TiSnO₄ (Pnc2), uniaxial strain ∥ [010]: -2.4%, transverse dimensions constant by PBE => energy difference ΔE with respect to the unstrained lattice 5.965 meV per atom, longitudinal stress in uniaxial tension (+) or compression (−) -6.506 GPa
W₂MoSi₆ (C222), +1% (001) biaxial strain by r2SCAN => energy difference ΔE with respect to the unstrained lattice 3.597 meV per atom, mean in-plane stress σ_∥ (positive = tensile) 4.231 GPa